Computed values

* SiH3-SiH3 + HF reaction in water (Si–Si cleavage, cluster model of Si), 1 further explicit water, etchant at 1 mol/L, direct path with no adduct: r2SCAN-D4/SMD//B3LYP-D4 (remark: this method missed its lab check; a structure keeps a stray imaginary mode) largest free energy barrier at 25 °C measured from the reactants or any preceding minimum 145.3 kJ mol⁻¹, log10 of the reaction rate per bond in 1/s from the Eyring equation at 25 °C with 1 M etchant -12.7
* an O vacancy near the interface of amorphous La2O3 on amorphous SiO2, 1.5 Å into the amorphous La2O3 from interface 2, at a site bonded to 4 La: HSE06 hybrid DFT (remark: one site in one model; a metastable level; a lower electronic state wasn't relaxed; a nearby site is lower; a lower state of another sort isn't counted; not converged with the cell's size; a lower structure may be missing; this method missed its lab check) Fermi level above the amorphous La2O3 VBM at which charge states +2 and 0 have equal formation energy 3.55 eV
* lone Os ad-atom on W(100): RPBE (remark: the same calculation in r2SCAN+rVV10 missed its lab check on barriers) lowest hopping diffusion barrier 1.672 eV, hopping diffusion barrier along the second easiest direction 1.766 eV, barrier for replacement of a surface-layer atom by the adatom (exchange process) 1.701 eV
* F-43m 3C-SiC with Mg impurities filling 3.12% of the C sites (N_Mg = 1.5×10²¹ cm⁻³), ordered neutral dopants, r2SCAN lattice parameters of the pristine host, site symmetry 3m, spin-orbit coupling neglected: TASK on r2SCAN geometries (remark: not checked against measurements; another form is close in energy, and other methods may prefer it) calculated VBM-referenced mean energy of the in-gap impurity band (IB) 1.53 eV, calculated energy of the in-gap impurity band bottom with respect to the valence band edge 1.27 eV, calculated in-gap impurity band top (VBM = 0) 1.75 eV, electron occupancy of the impurity band in the bandgap 100 %, weight of the in-gap impurity states on the Mg site 4 %, contribution of the atoms neighboring Mg to the in-gap impurity band 40 %
* amorphous In-Ga-O with In:Ga = 2:1, O atom (neighbours In at 2.06 Å (which has 5 O), In at 2.15 Å (6 O), In at 2.28 Å (6 O), In at 2.42 Å (6 O)), melt-quench model no. 8, without defects, 1 eV smearing, energy calibration from the experimental ZnO peak position: r2SCAN with a full core hole (remark: such values missed their lab check; a learned potential made the glass) O K-edge absorption onset at a cross section of 0.25 Mb 531.51 eV, centre of gravity of the oxygen K-edge X-ray absorption spectrum over 528–548 eV 538.12 eV, O K-edge XAS peak position (1st of 4 peaks) 533.1 eV, O K-edge XAS peak position (peak 2 of 4) 535.8 eV, O K-edge XANES peak position (peak 3 of 4) 538.8 eV, O K-edge XAS peak position (4th of 4 peaks) 541.2 eV
* beryllium and titanium co-doped AlN, rocksalt phase, at 16.7% and 16.7% of the cation sites, respectively, zero stress, one Al32Be8Ti8N48 special quasirandom structure (SQS): r2SCAN+rVV10 N effective coordination number 5.4, mean interatomic distance from N to its bonded neighbors 1.990 angstrom
* the aqueous cleavage of the Si-Si bond of Si(SiH3)(OH)2-SiH3 (a cluster model of silicon) by HF, 1 further explicit water, etchant at 1 mol/L, an alternative to the lowest path found, associative path: LC-ωPBE-D3(BJ)/SMD//B3LYP-D4 (remark: this method missed its lab check) largest free energy barrier at 25 °C measured from the reactants or any preceding minimum 115.7 kJ mol⁻¹
* Ag diffusion along the symmetric tilt grain boundary of hcp Ru with boundary plane (10-11) and tilt axis [1-210]: r2SCAN meta-GGA (remark: this method missed its lab check) Em of the substitutional Ag–Ru vacancy pair along [1-210] 2.17 eV, Em of the substitutional Ag–Ru vacancy pair along [10-1-2] 2.79 eV
* α-Al2O3 (R-3c), Hg on Al's site, net spin 1 μB at charge -2 and 0 μB at charge -3: r2SCAN meta-GGA ΔQ (-2/-3) 2.38 amu^½ Å, maximum atomic displacement between charge states -2 and -3 0.14 angstrom
* GaAs, interstitial carbon (C_{i}), charge 0, Cs but nearly C2v symmetry, atom: the defect's C, with 1 As and 2 Ga as neighbours: r2SCAN meta-GGA (remark: the ground state's spin is unsure) largest eigenvalue of the on-site force-constant matrix (all other atoms held fixed) 24.0 eV/Å², self-force constant along the middle principal axis with the rest of the lattice frozen 20.8 eV/Å², on-site IFC (softest axis, other atoms fixed) 2.57 eV/Å²
* 4H-SiC, silicon-titanium pair (Si_{C}–Ti_{Si}), 4H polytype, charge state 0, C_3v symmetry: HSE06 at r2SCAN's lattice average Si–Si bond length over 3 bonds to the defect Si 2.177 angstrom
* the second intermediate in the aqueous cleavage of the Si-O bond of Si(OH)3-OSi(OH)3 (a cluster model of SiO2) by H3PO4, 2 further explicit waters, etchant at 1 mol/L, associative path; at this point: adduct: ωB97M-V/SMD//B3LYP-D4 Si-O Wiberg bond order (bond to the leaving group) 0.34, intrinsic atomic orbital (IAO) charge on the Si center 1.89 e, IAO-derived partial atomic charge on the O being displaced -0.85 e
* gaseous Ta(NEt2)2, name: bis(diethylamido)tantalum: G0W0@ωB97X-D3(BJ)//ωB97X-D3(BJ) (remark: not checked against measurements) binding energy of occupied level 13, counted from the highest, with levels of like energy grouped 14.3 eV, binding energy of occupied level 14, counted from the highest, with levels of like energy grouped 14.5 eV, binding energy of occupied level 15, counted from the highest, with levels of like energy grouped 15.6 eV, binding energy of occupied level 16, counted from the highest, with levels of like energy grouped 16.0 eV, binding energy of occupied level 17, counted from the highest, with levels of like energy grouped 16.4 eV, binding energy of occupied level 18, counted from the highest, with levels of like energy grouped 18.8 eV
* EtOH adsorbed on α-quartz SiO2(10-10) with 7.6 vicinal silanols per nm², molecularly adsorbed at 0.76 per nm²: r2SCAN+rVV10 (remark: this method missed its lab check) adsorption energy (negative if bound) -0.82 eV
* Ti substituting for Al at the Σ7 (321)[-111] symmetric tilt grain boundary in CsCl-type NiAl, 3.26 solute atoms per nm²: LAK + Landauer transport (remark: the same calculation in r2SCAN missed its lab check on pure metals' clean boundaries; may not be converged) solute contribution to the specific grain boundary resistance 0.335 fΩ m², resistance–area product (RA) 1.13 fΩ m², mean electron reflection probability 54.0 %, specific Landauer conductance (per unit area) 0.4797 ×10¹⁵ S/m²
* MgZnO2 (Pmc21) with Ga on 6.25% of the Zn sites (1.3×10²¹ cm⁻³), ordered alloy, periodic array of neutral dopants, at the undoped r2SCAN lattice: r2SCAN meta-GGA (remark: not checked against measurements) mean lattice strain Δa/a on cell relaxation 0.156 %, strain along the a axis on full cell relaxation 0.128 %, relaxed-cell strain along b 0.119 %, Δc/c upon cell relaxation 0.221 %, ratio of linear lattice strain to dopant concentration, ε/N 1.18 Å³, calculated Eg(strained) − Eg(unstrained) for the dopant-induced lattice strain alone -0.016 eV
* polar orthorhombic HfO2 (space group 29) with cation-site Al at 12.5% and compensating O vacancies on 3.12% of the O sublattice, (001) thin film, -2% epitaxial strain, one Hf28Al4O62 SQS supercell, lowest unconstrained path found for ferroelectric switching of 32 f.u.: HSE06 on r2SCAN+rVV10 geometries (remark: a more distorted form of the stress-free polar phase is lower) calculated bandgap (at the transition state) 5.61 eV
* amorphous In-Ga oxide (In:Ga = 1:2), O atom (bonded to 3 Ga; 3.79 Å from the defect) at interstitial H (charge -1; as H on metal; nearest metals Ga at 1.8 Å, In at 2.0 Å, In at 2.1 Å, Ga at 3.0 Å and Ga at 3.6 Å): r2SCAN meta-GGA (remark: not checked against measurements; a learned potential made the glass; usually not the lowest form at this charge; without the cell's charged background, about 0.2 eV higher per unit of positive charge; with the core hole its sign may differ) initial-state ΔBE(O 1s) vs. the O mean in the defect-free film 0.31 eV, ΔEB(O 1s, initial state) with respect to the same site in the defect-free cell 0.07 eV
* interstitial O near the interface of SiO2 with GaN of either polarity, 5.1 Å into the GaN from interface 2, the N face, (000-1), of GaN against SiO2, bonded to 4 Ga at charge +2, bonded to 3 Ga at charge -2: r2SCAN meta-GGA (remark: one site in one model; includes a wider rearrangement of the stack; the defect moves or rebonds away from this site; the same calculation in HSE06 missed its lab check) Et − Ev (+2/+1), GaN 1.06 eV, Et − Ev (+1/0), GaN 1.06 eV
* amorphous In-Ga-O with In:Ga = 1:5, O atom (bonded to 3 Ga; to 1 In and 3 Ga without the defect; 2.89 Å from the defect) at an O vacancy (charge 0; the missing O was bonded to 3 Ga; nearest metals Ga at 1.5 Å, Ga at 1.6 Å, Ga at 2.1 Å, Ga at 3.3 Å and Ga at 3.4 Å): r2SCAN meta-GGA (remark: not checked against measurements; a learned potential made the glass; with the core hole its sign may differ) initial-state ΔBE(O 1s) vs. the O mean in the defect-free film 0.14 eV, ΔEB(O 1s, initial state) with respect to the same site in the defect-free cell -0.27 eV
* amorphous In-Zn oxide (In:Zn = 1:5), Zn atom (bonded to 4 O at 1.92 to 2.07 Å) (the lower in coupling of 2 such), defect-free, quenched sample 6: r2SCAN meta-GGA (remark: such values missed their lab check; a learned potential made the glass) ⁶⁷Zn quadrupole coupling constant (C_Q) 16.4 MHz, η (EFG) 0.46
* bilayer of HfSSe (Se-Hf-S from the bottom) on HfSSe (S-Hf-Se from the bottom) in AbC AbC stacking, site letters run upward through the stack, cations lowercase and anions uppercase: r2SCAN+rVV10 (remark: not checked against measurements) interlayer distance between facing atomic planes 3.130 angstrom, rigid-layer shear mode frequency 15.5 1/cm, interlayer breathing frequency ωLB in the rigid-layer model 28.5 1/cm
* ordered Hf0.5Zr0.5O2 (Pc), nitrogen substituting for oxygen (N_{O}), O site, 1 Hf + 2 Zr neighbours at a mean 2.11 Å, net moment 0 μB at charge +3 and 1 μB at charge +2, metastable form at charge +2: HSE06 + one-dimensional multiphonon theory (remark: it has rearranged away from the named sites; a lower electronic state was found; the carrier changes its orbital on the way; one vibration describes it poorly; the host also self-traps holes; such values missed their lab check badly, and real capture can be far faster) hole capture cross section by direct multiphonon emission at 300 K for the defect in charge state +2 8.4e-20 cm², hole capture cross section by direct multiphonon emission at 150 K for the defect in charge state +2 6.1e-22 cm², hole capture cross section by direct multiphonon emission at 450 K for the defect in charge state +2 8.9e-19 cm², hole capture coefficient Cp at 300 K by direct multiphonon capture, initial charge state +2 6.2e-13 cm³/s, Ea of the hole-capture cross-section σp(T) around 300 K (initial charge state q = +2) 0.17 eV
* V_Si + H near the SiO2/4H-SiC interface (polar faces), 0.7 Å deep in 4H-SiC, interface 1, Si-face (0001) 4H-SiC/SiO2: HSE06 hybrid DFT (remark: one site in one model; the defect moves or rebonds away from this site; includes a wider rearrangement of the stack; not checked against measurements) H binding energy, interstitial reference 7.0 Å into the 4H-SiC (positive = bound), EF at the 4H-SiC midgap 2.63 eV
* amorphous mixed oxide of indium, gallium and zinc in the atomic proportions 2:3:1, O atom (bonded to 1 In, 2 Ga and 1 Zn; 2.65 Å from the defect) at interstitial H (charge -1; as H on metal; nearest metals Zn at 1.7 Å, Zn at 2.0 Å, In at 2.4 Å, In at 2.8 Å and Ga at 3.6 Å): r2SCAN meta-GGA (remark: not checked against measurements; a learned potential made the glass; usually not the lowest form at this charge; includes a lasting rearrangement of the glass; without the cell's charged background, about 0.2 eV higher per unit of positive charge; with the core hole its sign may differ) initial-state ΔBE(O 1s) vs. the O mean in the defect-free film -0.27 eV, ΔEB(O 1s, initial state) with respect to the same site in the defect-free cell 0.35 eV
* layered hexagonal (held flat) Al0.67Sc0.33N with Zn on 2.08% of the cation sites and Ti on 2.08% of the cation sites, stress-free, one quasi-random Al30Sc16TiZnN48 cell: r2SCAN+rVV10 (remark: not checked against measurements) energy referenced to the wurtzite polymorph 63.7 meV per formula unit
* clean Pt(111), C atom (in C2H5; bonded to 2 H and C, and to Pt of the surface) of the adsorbed product of the step ZnEt2 → ZnEt* + Et*, at a coverage of 0.94/nm²: r2SCAN+rVV10 (remark: the program warned about the relaxation's electronic state; the product may have lower forms) d_C-H 1.09 angstrom, carbon–carbon bond length 1.51 angstrom, bond length between adsorbate C and surface Pt 2.07 angstrom, height z (z = 0 at the top heavy atom of the adsorbate-free surface) 2.3 angstrom
* a 3-atom Fe cluster on Ir(111), lowest form found, unreacted with the surface: RPBE (remark: the same calculation in r2SCAN+rVV10 missed its lab check) energy released per atom when isolated adatoms aggregate into the cluster (positive if exothermic) 0.06 eV, adatom detachment energy (one atom, final state an isolated adatom) 0.18 eV, energy per atom relative to the bulk metal 0.42 eV, binding energy per atom relative to free atoms (positive = bound) 3.85 eV
* ZrN (Fm-3m), relaxed [111] tensile loading at a fixed hydrostatic pressure of 8 GPa, with the pressurized crystal as the stress and strain reference: r2SCAN meta-GGA (remark: past the first instability in r2SCAN) separation of the zirconium–nitrogen neighbours most extended by the load at 22.5% applied tensile strain 2.393 angstrom, separation of the zirconium–nitrogen neighbours most extended by the load at 25% applied tensile strain 2.412 angstrom, separation of the zirconium–nitrogen neighbours most extended by the load at 27.5% applied tensile strain 2.432 angstrom, separation of the zirconium–nitrogen neighbours most extended by the load at 30% applied tensile strain 2.453 angstrom, separation of the zirconium–nitrogen neighbours most extended by the load at 32.5% applied tensile strain 2.475 angstrom, separation of the zirconium–nitrogen neighbours most extended by the load at 35% applied tensile strain 2.497 angstrom
* the reaction SiH2I2* → SiH2I* + I* on Si-terminated PtSi(011) (axes b < a < c) precovered with 6.3 I per nm², 1.58 nm² cell: harmonic transition-state theory on optB88-vdW//rev-vdW-DF2 (remark: the same calculation in rev-vdW-DF2 missed its lab check on clean surfaces' barriers; the barrier may be too high, as the path starts above the reactants' lowest state; the layer rearranges into a higher form than its reference, and a lower one may exist) log10 of the reactive uptake coefficient at 300 °C, excluding site blocking by the layer -16.0
* Ti2N (P4_2/mnm), scandium diffusing by the vacancy mechanism, Ti-site species + V_Ti pair, chemical-potential range cut off by elemental precipitation or spontaneous vacancies, stability against other compounds not imposed: PBEsol on r2SCAN geometries (remark: the same calculation in r2SCAN missed its lab check; diffusion in real samples may be far faster) Q with thermal equilibrium vacancies (Ti-rich limit) 6.38 eV, Q with thermal equilibrium vacancies (N-rich limit) 4.17 eV
* bare rutile SnO2(110), etch step Br2(g) → Br (on 1 O) + Br (on 1 Sn) (Br2 breaking its Br-Br bond), 1.29 nm² cell: r2SCAN+rVV10 (remark: not checked against measurements; may be too low, as electrons may enter the slab's coarsely sampled conduction band; sensitive to the slab's thickness) activation energy Ea with respect to the adsorbed reactant state 0.32 eV, ETS (relative to separated reactants) -0.78 eV, reverse barrier 0.47 eV